DFT results

Q: What does PBEsol give for ordered Be<sub>3</sub>Cd<sub>0.5</sub>Hg<sub>0.5</sub>Se<sub>4</sub> (F-43m, No. 216)?
A: The C44 is 41.55 GPa, the median of the optical transition energies is 5.678 eV, the Hill-averaged Poisson ratio is 0.294, the polycrystalline longitudinal elastic wave velocity v<sub>l</sub> is 4.690 km s⁻¹, the polycrystalline transverse sound velocity is 2.534 km s⁻¹ and the Debye temperature from elastic constants is 312.3 K.

Q: What does MACE-MPA-0 (machine-learned potential) give for Co<sub>3</sub>Mn<sub>2</sub>Si (P6<sub>3</sub>/mmc, No. 194) (same cell size and shape as Ti<sub>2</sub>Co<sub>3</sub>Si)?
A: The C44 is 60.44 GPa, the Hill-averaged Poisson ratio is 0.270, the polycrystalline longitudinal elastic wave velocity v<sub>l</sub> is 5.530 km s⁻¹, the polycrystalline transverse sound velocity is 3.102 km s⁻¹ and the Debye temperature from elastic constants is 445.7 K.